DFT results

Zn₂CaSSe₂ in I-4m2, #119; PBEsol; formation energy: -0.99 eV/atom
Pb₃SeTe₂ in Immm, #71; PET-OMat-S (machine-learned potential); formation energy: -0.46 eV/atom
In₂SrBaN₂ in Imma, #74; HSE06; formation energy: -0.36 eV/atom
NbHf₃C₂Si₂ in P3m1, #156; SCAN+rVV10; formation energy: -0.80 eV/atom
InAl3N2Sb2 in Cm; BEEF-vdW; formation energy: -0.28 eV/atom
Cd7S4Te3 in Imm2; BLYP+D3(BJ) (remark: doubtful: it includes the strain energy of another functional's geometry); formation energy: -0.57 eV/atom
Ti₃GeN₄O₂ in P1, #1; HSE06; formation energy: -1.60 eV/atom
Al₅Ge in Cmmm, #65; r2SCAN; formation energy: 0.10 eV/atom
ZnK₂O₂ in I4/mmm, #139; PBEsol; formation energy: -1.34 eV/atom
Sn₂ZrTiAs₂ in P4mm, #99; LDA (remark: doubtful: it includes the strain energy of another functional's geometry); formation energy: -0.46 eV/atom
AlCu₂Mo in P4/mmm, #123; SevenNet-l3i5 (machine-learned potential); formation energy: 0.06 eV/atom
defect chalcopyrite cadmium selenogallate in I-4, #82; r2SCAN (remark: doubtful: it includes the strain energy of another functional's geometry); formation energy: -0.74 eV/atom
InAuSb2 in Pmm2; HSE06 (remark: doubtful: the cells may differ in a second way, such as a distortion that only some of them made, so their differences needn't come from the stated change); formation energy: 0.03 eV/atom
Mo4S7Te in R3m; PET-MAD-S 1.6 (machine-learned potential); formation energy: -0.75 eV/atom
ZnAu₂GeTe₄ in I-42m, #121; PBEsol+D3(BJ) (remark: doubtful: it includes the strain energy of another functional's geometry); formation energy: 0.04 eV/atom
LaCa in P4/nmm, #129; PBEsol; formation energy: 0.03 eV/atom
AlTaTi in P6₃/mmc, #194; MS2; formation energy: -0.30 eV/atom
Cd₂RuTa₃ in P4/mmm, #123; HSE06 (remark: doubtful: it includes the strain energy of another functional's geometry); formation energy: 0.09 eV/atom
Cu₃PS₄ (copper(I) tetrathiophosphate) in P-43m, #215; PBEsol; formation energy: -0.30 eV/atom
V₄Ta₂ZrHfGe₄ in I4mm, #107; WC (remark: doubtful: it includes the strain energy of another functional's geometry); formation energy: -0.56 eV/atom
WP₄ in C2/c, #15; WC (remark: doubtful: it includes the strain energy of another functional's geometry); formation energy: -0.32 eV/atom
AgSiSb in R3m, #160; r2SCAN+D4; formation energy: 0.29 eV/atom
PdIrGe in P63mc; PET-OMat-S (machine-learned potential); formation energy: -0.27 eV/atom
Zr₄S₂TeSe₅ in P1, #1; r2SCAN+D3(BJ); formation energy: -1.58 eV/atom